Simulation summary

diamond cubic elemental silicon, V(Si)-Sn(Si) complex, charge +1, spin 1/2, about C2h symmetry, nucleus: Si with 4 Si at 2.35 to 2.36 Å, 3.89 Å from the atom with the most spin, mean of 4 alike by hybrid DFT (HSE06) (remark: sensitive to the k-mesh) => net spin on the atom (in its Voronoi cell) 0.020 electrons, net s spin on the atom (in its PAW sphere) 0.001 electrons, net p spin on the atom (in its PAW sphere) 0.009 electrons, net d spin on the atom (in its PAW sphere) 0.001 electrons
180° DW on (11-20) in wurtzite-type BN, armchair IDB, +2% biaxial strain in the c-plane by DFT-PBEsol (remark: not checked against measurements; the path didn't fully converge) => barrier for the whole wall to move one step 913.3 mJ/m²
shorted metal-ferroelectric-metal structure of Pca2_1 Hf0.5Zr0.5O2(001) with Pt(111) as top and bottom electrodes, 8 cation planes thick, ordered alloy, fcc Pt strained to fit the film, abrupt single-domain model, polarization counted from cubic fluorite, polarized from bottom to top, with one O moved from the film's outermost layer into the electrode at the top interface, one per 53 Å², neutral cell by r²SCAN+rVV10 (remark: not checked against measurements; the electrode is strained by up to 5.7%) => distance from the emptied site to the nearest Zr (after relaxation) 2.00 Å, distance from the emptied site to the nearest Pt (after relaxation) 1.83 Å, distance from the emptied site to the nearest O (after relaxation) 2.47 Å, distance from the emptied site to the nearest Hf (after relaxation) 2.11 Å, distance from the moved O to the nearest Pt (after relaxation) 1.95 Å
titanium at the coincidence-lattice interface of iridium (111) with the (0001) face of β-phase Si3N4, one solute per 1.60 nm² of interface, lattice-matched at 25:3 surface cells with a 30° twist, mismatch strain of 3.2% and 3.2% taken up by Si3N4 by RPBE (remark: not checked against measurements; an idealized interface, with no sites tried inside the Si3N4) => segregation energy from a substitutional site in bulk Ir (negative if bound) (most stable site) -0.65 eV
Sb substituting for one Co atom at a depth of 4.3 Å in Co/Si-terminated CoSi(100) by RPBE on rescaled rev-vdW-DF2 geometries (remark: the same calculation in rev-vdW-DF2 missed its lab check on pure metals; the clean slab may be magnetic; metastable, as a structure with a displaced host atom lies over 1 eV lower) => substitution energy (Sb taken from gaseous SbH3 minus 3/2 H2, Co returned to ferromagnetic solid Co) 4.48 eV
amorphous phase of SiO2, one CO2 molecule, bottleneck of one cell, ring = 7 Si + 7 O, d(bottleneck center–nearest atom) = 2.06 Å in the unperturbed host, guest–host d_min = 2.55 Å for C···O by rev-vdW-DF2 on r²SCAN+rVV10 geometries (remark: not checked against measurements; a learned potential made the glass) => barrier to permeation (highest point of the easiest path through the glass, relative to the free gas) 0.77 eV, barrier to diffusion (highest point of the easiest path through the glass, relative to the lowest site) 1.14 eV
an isolated pair of neutral Br and Y atoms, lowest electronic state found, relative to the separate atoms by scalar-relativistic Hartree-Fock (remark: not checked against measurements) => interaction energy (0.3 Å apart) 8676.1 eV, interaction energy (0.35 Å apart) 5853.1 eV, interaction energy (0.4 Å apart) 4053.5 eV, interaction energy (0.45 Å apart) 2928.2 eV, interaction energy (0.5 Å apart) 2183.6 eV, interaction energy (0.6 Å apart) 1165.3 eV
aqueous-phase reaction between SiH(NH2)3 and H2O2 forming Si(OH)(NH2)3 and H2O, 1 mol dm⁻³ in pure water, undissociated forms, no explicit solvent by LC-ωPBE-D3(BJ)/SMD//B3LYP-D4 (remark: checked against only a few measurements) => Gibbs energy of reaction at 25 °C -447.8 kJ/mol